{"formula": "GdFeO3", "sg": "Pnma", "xc": "r²SCAN+U", "electron effective mass m* [m_e]": 5.20}
{"formula": "sodalite-type Cd4Al6O12Te", "xc": "r²SCAN", "electron effective mass m* [m_e]": 0.36}
{"formula": "C1 N1", "sg": "No. 58", "xc": "r²SCAN", "electron effective mass m* [m_e]": 0.96}
{"formula": "Cr1 S3 Sm1", "sg": "No. 62", "xc": "r²SCAN", "electron effective mass m* [m_e]": 0.52}